First-principles data

According to r²SCAN+rVV10, P4/mmm TiAl(101) on P42/mnm Bi2MgO6(100), fit 2 has a minimum interfacial distance of 1.86 Å and an interface dipole potential of -2.74 eV.